Simulation summary

When gas-phase ligand exchange between SiBr4 and AlI3 to form SiBr3I and AlBrI2 is calculated with ωB97M-V//ωB97X-D3(BJ) (remark: not checked against measurements), the enthalpy of reaction at 298 K is 1.9 kJ/mol, the Gibbs free energy of the products relative to the reactants at 100 °C and 1 bar is -5.9 kJ/mol, the Gibbs free energy of the products relative to the reactants at 200 °C and 1 bar is -8.0 kJ/mol, the Gibbs free energy of the products relative to the reactants at 300 °C and 1 bar is -9.9 kJ/mol and the Gibbs free energy of the products relative to the reactants at 400 °C and 1 bar is -11.9 kJ/mol.
When wurtzite AlN with Zn on 8.33% of the cation sites and Hf on 8.33% of the cation sites ((0001) film at +3% biaxial strain, one quasi-random Al40Zn4Hf4N48 cell, uniform polarization reversal through the layered hexagonal structure) is calculated with HSE06 on r²SCAN+rVV10 geometries (remark: not checked against measurements), the barrier height for polarization switching is 173.5 meV per formula unit.
When sulfur replacing nitrogen complexed with oxygen replacing nitrogen in aluminium nitride (charge +1, spin 1/2, about C1 symmetry, nucleus: O with 4 Al at 1.87 to 2.04 Å, part of the defect, 1.97 Å from the atom with the most spin) is calculated with DFT-HSE06 (remark: this charge is never the stable one), the ¹⁷O A-tensor eigenvalue of smallest magnitude is -173 MHz, the intermediate-magnitude principal value of the ¹⁷O hyperfine tensor is -174 MHz, the ¹⁷O principal hyperfine coupling constant (largest in magnitude) is -206 MHz and the core correction A1c to the ¹⁷O Fermi-contact hyperfine coupling is 5.50 MHz.
We ran PBEsol ΔSCF on r²SCAN+rVV10 geometries on a surface Zr atom (bonded to H and 6 O; 1.3 Å below the adsorbate-free surface's top heavy atom) beside the adsorbed product of the step O-Zr(C5H5)(NMe2)2* → O-ZrH(C5H5)(NMe2)* + MeN=CH2 (earlier: ZrCp(NMe2)3 binds at O-H and loses NMe2 as HNMe2) on monoclinic ZrO2(-111) hydroxylated to 4.5 bridged OH groups/nm² (adsorbed at an areal density of 0.75/nm²) (remark: its lab check passed, but had no case like this; the product may have lower forms; less sure for a transition metal in a compound) and found that its Zr 3d5/2 binding energy shift relative to the substrate peak is 0.02 eV.
We ran r²SCAN on r²SCAN+rVV10 geometries on one NH3 molecule in GeS2 in the amorphous state (deepest energy well in a single cell, centered 2.81 Å from the closest atom of the undisturbed matrix, with a closest contact of 2.00 Å between N and Ge) (remark: not checked against measurements; a learned potential made the glass; bonds of the glass change) and found that its E_sol (vs. free gas, < 0 if bound) is -1.04 eV.
When Zr substituting for Ni at the Σ5 (210)[001] symmetric tilt grain boundary in CsCl-type NiAl (GB coverage of one Zr atom per 0.37 nm², uniaxial strain along the GB normal at 0 K with no lateral strain, 88-site bicrystal supercell, shortest dimension 5.7 Å, 14 Å between GBs, zero strain at the solute-free bicrystal length, positive in tension) is calculated with RPBE (remark: not fully relaxed; a rearranged structure's, as it has already given way in part), the normal component of stress at 21% extension is 7.4 GPa.
When one impact of a neutral 25 eV H atom on free monolayer of h-BN (normally incident, impact parameters 0.71 Å (B, at the top) and 0.73 Å (N, at the top), 0 K, depth zero at the highest host atom, positive inward, negative outward) is calculated with r²SCAN molecular dynamics (remark: one trajectory, not a mean), the rise in potential energy 5.3 fs into the simulation is 8.20 eV, the rise in potential energy 6.4 fs into the simulation is 1.79 eV, the rise in potential energy 7.4 fs into the simulation is 1.37 eV, the rise in potential energy 8.4 fs into the simulation is 1.80 eV, the rise in potential energy 9.4 fs into the simulation is 2.36 eV and the rise in potential energy 49.6 fs into the simulation is 1.99 eV.
We ran DD-PBE0 on HSE06 geometries on an oxygen monovacancy complexed with fluorine replacing oxygen in zircon-type ZrSiO4 (charge -2, spin 1/2, about Cs symmetry, nucleus: Si with 4 O at 1.63 to 1.67 Å, 2.8 Å from the atom with the most spin) (remark: the isotropic part lacks core polarization) and found that its ²⁹Si a_iso is 3.86 MHz and its axial component b of the ²⁹Si hyperfine tensor (A∥ = a + 2b) is 0.59 MHz.
We ran DFT-HSE06 on chlorine at a substitutional site in elemental silicon (charge 0, spin 1/2, about C1 symmetry, nucleus: Si with 3 Si at 2.31 to 2.32 Å, with the most spin) (remark: may be spin-contaminated; the isotropic part lacks core polarization) and found that its ²⁹Si principal hyperfine coupling constant (smallest in magnitude) is -163 MHz, its ²⁹Si principal hyperfine coupling constant (intermediate in magnitude) is -164 MHz and its largest-magnitude principal value of the ²⁹Si hyperfine tensor is -336 MHz.
We ran DFT-HSE06 on C on O's site next to Ti on In's site in bixbyite In2O3 [Ia-3] (charge +2, spin 1/2, on the In site with 6 O at a mean 2.19 Å, about C1 symmetry) and found that its total carbon spin population is 0.57 electrons, its total indium spin population is 0.10 electrons, its total oxygen spin population is 0.32 electrons and its total titanium spin population is 0.01 electrons.
When a Zn atom (bonded to 4 O; 3.43 Å from the defect) at an O vacancy (charge 0; the missing O was bonded to 1 In, 1 Ga and 1 Zn; nearest metals Ga at 1.6 Å, In at 1.6 Å, Zn at 2.0 Å, In at 3.3 Å and Zn at 3.4 Å) in amorphous In-Ga-Zn-O (In:Ga:Zn = 2:1:2) is calculated with DFT-r2SCAN (remark: such values missed their lab check; a learned potential made the glass; the sign means little, as η is near 1), the ⁶⁷Zn quadrupolar coupling constant C_Q is -19.1 MHz and the asymmetry parameter of the nuclear quadrupole interaction is 0.90.
We ran rev-vdW-DF2 on the reaction Al(N(CH3)2)* + H* → Al* + HN(CH3)2* on Al/Cu-terminated θ-CuAl2(101) (remark: this method puts whole depositions too far uphill) and found that its reaction energy E_rxn, non-interacting separate adsorbates is 0.20 eV.
When the gas-phase ion-pair formation e⁻ + HfCl2(NMe2) → HfCl2⁻ + NMe2⁺ (rearranged) + e⁻ is calculated with B2GP-PLYP-D3(BJ)//ωB97X-D3(BJ) (remark: not checked against measurements), the thermochemical threshold Eth(0 K) is 8.59 eV.
When monolayer PtSSe on monolayer ZrS2, Se-Pt-S from the bottom, in the stacking halfway between AbC AbC and AbC BcA (site order bottom to top, uppercase = anion, coherently strained layers) is calculated with optB86b-vdW (remark: not checked against measurements), the electrostatic potential difference (vacuum above minus vacuum below) is -596.1 mV.
When the electron-induced gas-phase heterolytic cleavage of ScCl2(NiPr2) to ScCl2⁻ and NiPr2⁺ with rearrangement of the cation is calculated with r²SCAN-D4//ωB97X-D3(BJ) (remark: not checked against measurements), the thermochemical threshold Eth(0 K) is 7.22 eV.
We ran DFT-PBEsol on a CuInP2S6-type monolayer of CuBiP2S6 at the transition state of uniform reversal with its dipole like the polar form's (polarization up, applied field D/ε0 normal to the layer, positive upward, frozen atoms) (remark: not checked against measurements) and found that its energy relative to its polar form at 2 V/nm is 169.90 meV per 10-atom cell.
We ran DD-RSH-CAM on carbon replacing gallium in AlGa7As8 [F-43m, No. 216] (ordered alloy, Wyckoff position 4a, coordinated by 4 As at an average distance of 2.46 Å) and found that its r_min(C–As), charge state q = +1 is 2.10 Å, its Δr(C) from the lattice site, q = +1 is 0.01 Å, its r_min(C–As), charge state q = 0 is 2.12 Å, its Δr(C) from the lattice site, q = 0 is 0.02 Å, its r_min(C–As), charge state q = -1 is 1.98 Å and its Δr(C) from the lattice site, q = -1 is 1.12 Å.
When substitutional Zr at the Al site 2.1 Å below the Al/Ru-terminated RuAl(110) surface is calculated with BEEF-vdW on rescaled rev-vdW-DF2 geometries (remark: the same calculation in rev-vdW-DF2 missed its lab check on pure metals), the reaction energy ΔE for host + Zr(s) → Zr-substituted host + Al(s) is -0.12 eV and the segregation energy ΔE_seg referenced to a like site 4.2 Å beneath the surface (negative values favour this site) is -0.10 eV.
When the etch step F2(g) → F (on a further Si) + F (on the site's own Si), with the surface's Ge-Si and Si-Ge parted (the first reaction of F2 near the Si-Si back bond of (*Ge)(*Si)SiF2; once the site has reacted with 1 F2) on Si0.5Ge0.5(100)-2×1 with one F saturating the dangling bond of each dimer atom (at a site with one Si that starts bonded to F at 1.59, F at 1.59, Si at 2.34 and Ge at 2.38 Å, 1.22 nm² cell) is calculated with transition-state theory on RPBE//r²SCAN+rVV10 (remark: r2SCAN+rVV10 missed its lab check on barriers; another bond may react more easily; one random arrangement of the alloy; the saddle may be that of another motion), the log₁₀ of the barrier-crossing rate (s⁻¹ per free site) from the gas phase at 25 °C and 1 Torr is -0.9, the log₁₀ of the barrier-crossing rate (s⁻¹ per free site) from the gas phase at 250 °C and 1 Torr is 1.0 and the log₁₀ of the barrier-crossing rate (s⁻¹ per free site) from the gas phase at 600 °C and 1 Torr is 2.2.
When a recoiling W atom in WSe2 (2H polytype, bonded to 6 Se, 150-atom cell at 0 K, at r2SCAN+rVV10's lattice, kicked along [-0.32 1 -0.68 -0.47], 16° from pointing at a bonded neighbour, on a line that passes 0.7 Å from the Se atom 2.4 Å ahead, one trajectory after a recoil of 29.7 eV) is calculated with r²SCAN molecular dynamics, the number of Se lattice sites left unoccupied is 0.00, the number of W lattice sites left unoccupied is 0.00, the final N_int + N_off-site + N_antisite is 2, the number of replacement atoms (excluding antisites) is 0.00 and the distance between the initial and final positions of the primary knock-on atom (PKA) is 3.4 Å.
We ran DFT-r2SCAN on Ag on Zn's site next to N on O's site in wurtzite ZnO [P63mc] (in its lowest form at each charge) (remark: not checked against measurements) and found that its relaxation volume at charge +2, Fermi level at the top of the valence band is 22.4 Å3, its relaxation volume in charge state +2 with the Fermi level at the conduction band minimum is 25.7 Å3, its strain derivative of the defect formation energy, dE_f/dε, for biaxial tension in the (001) plane, q = +2, EF at the VBM is -278 meV/%, its lowest slope of formation energy vs. tensile strain among defect orientations, uniaxial stress along [100], charge +2, Fermi level at the valence band maximum is -80 meV/% and its strain coefficient of the formation energy (tension positive) for uniaxial loading along [100] with free lateral relaxation, most positive over orientations, charge +2, Fermi level at EV is -60 meV/%.
When a Zn atom (bonded to 4 O; 3.79 Å from the defect) at an O vacancy holding one H (charge -1; as H on metal; the missing O was bonded to 1 In and 2 Zn; nearest metals Zn at 1.6 Å, Zn at 1.8 Å, In at 1.8 Å, In at 2.8 Å and Zn at 2.8 Å) in amorphous In-Ga-Zn-O (In:Ga:Zn = 1:1:4) is calculated with LAK on r²SCAN geometries (remark: such values missed their lab check; a learned potential made the glass; metals trap two of the electrons, and in HSE06 such forms are almost never as stable as charge +1), the ⁶⁷Zn quadrupolar coupling constant C_Q is 25.4 MHz.
We ran r²SCAN+rVV10//rev-vdW-DF2 on the reaction H2O* + O* → 2 OH* on Si/Ti-terminated Ti5Si3(0001) (remark: the same calculation in rev-vdW-DF2 missed its lab check; run without spin, with rev-vdW-DF2's change with spin added; the program warned about an electronic state; an adsorbed atom has sunk below the surface; the barrier may be too low, as DFT didn't follow the whole path) and found that its energy barrier measured from the isolated adsorbed reactants is 0.91 eV.
We ran DFT-r2SCAN on an O vacancy holding one H in amorphous In-Nb oxide (In:Nb = 5:1) (Fermi level at the conduction band minimum, against ½O2 and ½H2) (remark: a learned potential made the glass; not checked against measurements; single trapped electrons weren't searched, and may be lower in hybrids) and found that its SD of E_form over sites (charge state +1) is 0.33 eV.